Computed values

compound  system  functional  remark  result
amorphous In-Ga-Zn oxide (In:Ga:Zn = 1:3:2)  Zn atom (with a share of the trapped electrons; neighbours O at 2.03, 2.10 and 2.16 Å; nearest metal Ga at 2.45 Å; 1.16 Å from the defect) at an O vacancy (charge 0; the missing O was bonded to 1 Ga and 3 Zn; nearest metals Zn at 1.2 Å, Ga at 1.4 Å, Zn at 3.0 Å, Zn at 3.2 Å and Ga at 3.2 Å)  HSE06 ΔSCF on r2SCAN geometries  not checked against measurements; a learned potential made the glass; includes a lasting rearrangement of the glass  ΔBE(Zn 2p) relative to the Zn mean in the defect-free film 0.19 eV
amorphous Ga-Zn oxide (Ga:Zn = 5:1)  Zn atom (with a share of the trapped electrons; neighbours O at 2.00, 2.08 and 2.18 Å; nearest metal Ga at 2.51 Å; 2.6 Å from the defect) at interstitial H (charge -1; as a hydroxyl; nearest metals Ga at 2.4 Å, Ga at 2.6 Å, Zn at 2.6 Å, Ga at 2.7 Å and Zn at 2.9 Å)  r2SCAN ΔSCF  not checked against measurements; a learned potential made the glass; metals trap two of the electrons; includes a lasting rearrangement of the glass; without the cell's charged background, about 0.2 eV higher per unit of positive charge  ΔBE(Zn 2p) relative to the Zn mean in the defect-free film 0.76 eV
amorphous Ga-Zn-O with Ga:Zn = 1:2  Zn atom (neighbours O at 1.88, 1.92, 1.99 and 2.04 Å; nearest metal Zn at 2.94 Å; 2.89 Å from the defect) at an O vacancy (charge +2; the missing O was bonded to 1 Ga and 3 Zn; nearest metals Zn at 2.5 Å, Zn at 2.7 Å, Zn at 2.8 Å, Zn at 2.9 Å and Ga at 3.0 Å)  r2SCAN ΔSCF  not checked against measurements; a learned potential made the glass; includes a lasting rearrangement of the glass; without the cell's charged background, about 0.2 eV higher per unit of positive charge  ΔBE(Zn 2p) relative to the Zn mean in the defect-free film -1.01 eV
amorphous phase of In-Ga-Zn-O with 3:1:1 cation stoichiometry  Zn atom (neighbours O at 1.90, 1.92 and 2.04 Å; H at 1.76 Å; nearest metal In at 3.03 Å; 1.71 Å from the defect) at an O vacancy holding one H (charge +1; as H on metal; the missing O was bonded to 2 In and 2 Zn; nearest metals Zn at 1.7 Å, Zn at 1.8 Å, In at 2.5 Å, In at 2.7 Å and Zn at 3.6 Å)  r2SCAN ΔSCF  not checked against measurements; a learned potential made the glass; without the cell's charged background, about 0.2 eV higher per unit of positive charge  ΔBE(Zn 2p) relative to the Zn mean in the defect-free film 0.62 eV
amorphous phase of In-Ga-Zn-O with 1:1:2 cation stoichiometry  metal with a share of the trapped electrons at an O vacancy (charge 0)  LAK ΔSCF on r2SCAN geometries  not checked against measurements; a learned potential made the glass; some sites may ionize in a larger cell; some sites include a lasting rearrangement of the glass  Zn 2p BE shift vs. the defect-free film's Zn mean (average of 10 Zn sites) -0.20 eV; minimum Zn 2p core-level shift (CLS) across 10 Zn sites, referenced to the mean Zn binding energy in the defect-free film -0.67 eV; maximum ΔE$_{B}$(Zn 2p) over 10 Zn-occupied sites, referenced to the mean for Zn in the defect-free film 0.30 eV; 1σ spread of the Zn 2p core-level binding-energy shift over 10 sites where that atom is Zn 0.31 eV
amorphous In-Zn-O with In:Zn = 1:5  Zn atom (neighbours O at 1.98, 1.98 and 2.05 Å; H at 1.74 Å; nearest metal Zn at 2.89 Å; 1.74 Å from the defect) at an O vacancy holding one H (charge -1; as H on metal; the missing O was bonded to 1 In and 3 Zn; nearest metals Zn at 1.9 Å, Zn at 2.0 Å, Zn at 2.1 Å, In at 2.6 Å and Zn at 3.1 Å)  LAK ΔSCF on r2SCAN geometries  not checked against measurements; a learned potential made the glass; metals trap two of the electrons, and in HSE06 such forms are almost never as stable as charge +1; without the cell's charged background, about 0.2 eV higher per unit of positive charge  ΔBE(Zn 2p) relative to the Zn mean in the defect-free film 0.39 eV
amorphous In-Zn-O with In:Zn = 1:2  Zn atom (neighbours O at 1.94, 1.99, 2.01 and 2.41 Å; H at 1.63 Å; nearest metal In at 2.95 Å; 1.63 Å from the defect) at an O vacancy with one H 2.6 Å away (charge -1; as H on metal; the missing O was bonded to 2 In and 1 Zn; the metals nearest to the vacant site are Zn at 1.7 Å, In at 1.7 Å, In at 1.9 Å, In at 3.2 Å and Zn at 3.7 Å)  LAK ΔSCF on r2SCAN geometries  not checked against measurements; a learned potential made the glass; metals trap two of the electrons, and in HSE06 such forms are almost never as stable as charge +1; without the cell's charged background, about 0.2 eV higher per unit of positive charge  ΔBE(Zn 2p) relative to the Zn mean in the defect-free film -0.02 eV
amorphous phase of In-Ga-Zn-O with 2:1:3 cation stoichiometry  Zn atom (neighbours O at 1.91, 1.95, 2.12, 2.24 and 2.31 Å; nearest metal Zn at 2.67 Å; 3.49 Å from the defect) at an O vacancy (charge +2; the missing O was bonded to 3 In and 1 Zn; nearest metals In at 2.3 Å, In at 2.3 Å, In at 2.4 Å, Zn at 2.8 Å and Zn at 3.3 Å)  r2SCAN ΔSCF  not checked against measurements; a learned potential made the glass; without the cell's charged background, about 0.2 eV higher per unit of positive charge  ΔBE(Zn 2p) relative to the Zn mean in the defect-free film 0.23 eV
amorphous InGaZnO4 of low density (5.24 g/cm³)  Zn atom (neighbours O at 1.99, 2.00 and 2.03 Å; H at 1.73 Å; nearest metal Zn at 2.73 Å; 1.73 Å from the defect) at an O vacancy with one H 2.3 Å away (charge +1; as H on metal; the missing O was bonded to 1 In, 1 Ga and 1 Zn; the metals nearest to the vacant site are In at 2.1 Å, Zn at 2.4 Å, Ga at 3.3 Å, In at 3.5 Å and Zn at 3.7 Å)  r2SCAN ΔSCF  not checked against measurements; a learned potential made the glass; includes a lasting rearrangement of the glass; without the cell's charged background, about 0.2 eV higher per unit of positive charge  ΔBE(Zn 2p) relative to the Zn mean in the defect-free film 0.28 eV
amorphous InGaZnO$_{4}$ with an amorphous SiO$_{2}$ overlayer (model #2)  Zn atom (bonded to 4 O at 1.84 to 2.13 Å; 5.4 Å from the defect's centre; 1.7 Å into the amorphous InGaZnO4 from the interface) at an O vacancy with added H (charge +3; 0.3 Å into the amorphous InGaZnO4 from the interface) in a stack  HSE06 ΔSCF  atoms' shifts narrowly missed their lab check; one small model of the interface; includes a wider rearrangement of the stack; atoms move off their sites; the passivant doesn't stay bonded at the defect  Zn 2p core-electron binding energy shift (ΔCEBE), zeroed at the interior average of the amorphous InGaZnO$_{4}$ film without the defect 1.22 eV
amorphous In-Ga-Zn oxide (In:Ga:Zn = 5:1:6)  Zn atom (neighbours O at 1.86, 1.92, 1.98 and 2.29 Å; nearest metal Zn at 2.70 Å; 2.68 Å from the defect) at an O vacancy (charge +2; the missing O was bonded to 1 In and 2 Zn; nearest metals In at 2.2 Å, Zn at 2.7 Å, Zn at 2.8 Å, Zn at 2.8 Å and Zn at 3.0 Å)  r2SCAN ΔSCF  not checked against measurements; a learned potential made the glass; includes a lasting rearrangement of the glass; without the cell's charged background, about 0.2 eV higher per unit of positive charge  ΔBE(Zn 2p) relative to the Zn mean in the defect-free film 0.45 eV
amorphous phase of In-Ga-Zn-O with 10:1:1 cation stoichiometry  Zn atom (neighbours O at 1.89, 1.95, 1.96 and 1.96 Å; nearest metal In at 2.91 Å), defect-free, quenched sample 6  HSE06 ΔSCF on r2SCAN geometries  not checked against measurements; a learned potential made the glass  ΔBE(Zn 2p) relative to the Zn mean in the defect-free film -0.57 eV